Computed values

## triclinic Ag31Pb2Cu16O4(PO4)15 (P1, #1)
r²SCAN, without spin-orbit coupling, averaged at 300 K, over all directions results
avg. mh*: 11.93 m_0

## monoclinic OsTe16S7O56 (Pm, #6)
r²SCAN+rVV10 results
remark: the magnetic order is undecided
magnetic moment: 0.03 μB per atom